Simulation summary

* Co2NiSi6(10-10) surface (space group No. 164), 13.0 Å slab: LDA surface energy per unit area 2.2 J/m2
* MgSiN2 (space group R3m), (11-20) surface, 4.6 Å film: PBE+D3(BJ) (remark: doubtful: it includes the strain energy of another functional's geometry) surface energy per unit area 1.6 J/m2
* YHg(110) surface (space group No. 221), 15.6 Å slab: SevenNet-0 (machine-learned potential) surface energy per unit area 0.6 J/m2
* ferroelectric orthorhombic HfO2(100) surface, 7.8 Å slab: MACE-MPA-0 (machine-learned potential) (remark: doubtful: the cells may differ in a second way, such as a distortion that only some of them made, so their differences needn't come from the stated change) surface energy per unit area 1.0 J/m2
* HfThSi2O8(100) surface (space group No. 119), 6.9 Å slab: r2SCAN surface energy per unit area 0.9 J/m2
* ZrTiN2 (space group P4/mmm), (110) surface, 6.7 Å film: PET-MAD-S 1.6 (machine-learned potential) surface energy per unit area 1.4 J/m2
* MnFeCo(11-20) surface (space group No. 156), 4.8 Å slab: PBE (remark: doubtful: it includes the strain energy of another functional's geometry) surface energy per unit area 3.0 J/m2
* zincblende GaSb(110) surface, 8.8 Å slab: PET-MAD-S 1.6+D3(BJ) (machine-learned potential) surface energy per unit area 0.7 J/m2
* InSc2N3(11-20) surface (space group No. 156), 5.2 Å slab: PET-MAD-S 1.6 (machine-learned potential) surface energy per unit area 1.7 J/m2
* wurtzite GaAs(11-20) surface (space group No. 186), 4.1 Å slab: PET-OMAD-S (machine-learned potential) surface energy per unit area 0.5 J/m2 [experiment: GaAs (F-43m): surface energy = 0.87 J/m² ((110) face, fracture energy, fracture experiments)]
* ScCu2PS2(100) surface (space group No. 139), 3.7 Å slab: PBEsol surface energy per unit area 0.8 J/m2
* beta-Co(110) surface, 6.1 Å slab: MEAM (force field) surface energy per unit area 2.3 J/m2 [experiment: Co (Fm-3m): mean surface energy = 2.282 J/m² (high temperature, near melting point)]
* HInO2 (space group Pmn21), (100) surface, 8.1 Å film: LDA surface energy per unit area 1.5 J/m2
* ZrWC (space group P3m1), (11-20) surface, 7.8 Å film: PBE (remark: doubtful: it includes the strain energy of another functional's geometry) surface energy per unit area 2.6 J/m2
* GeSiO4 (space group Cmmm), (010) surface, 9.3 Å film: PBE surface energy per unit area 1.0 J/m2
* Cd2AsCl(11-20) surface (space group No. 156), 4.5 Å slab: PET-MAD-S 1.6 (machine-learned potential) surface energy per unit area 0.2 J/m2
* Al6P2As3Sb(010) surface (space group No. 8), 12.1 Å slab: PW91 (remark: doubtful: it includes the strain energy of another functional's geometry) surface energy per unit area 0.7 J/m2
* RuAl2(110) surface (space group No. 139), 8.9 Å slab: PBEsol (remark: doubtful: it includes the strain energy of another functional's geometry) surface energy per unit area 2.0 J/m2
* L12 LiAl3(111) surface, 4.6 Å slab: PBEsol surface energy per unit area 0.8 J/m2
* θ-TaN(11-20) surface, 4.4 Å slab: PBEsol surface energy per unit area 3.5 J/m2
* MnCoPtNi (space group Pmm2), (110) surface, 8.5 Å film: PBE (remark: doubtful: it includes the strain energy of another functional's geometry) surface energy per unit area 1.9 J/m2
* In2GaAs2Sb(010) surface (space group No. 44), 13.1 Å slab: SevenNet-0 (machine-learned potential) surface energy per unit area 0.5 J/m2
* TiNiGe(100) surface (space group No. 62), 12.4 Å slab: MS2 surface energy per unit area 2.6 J/m2
* K2BrI (space group P4/mmm), (110) surface, 5.9 Å film: WC surface energy per unit area 0.2 J/m2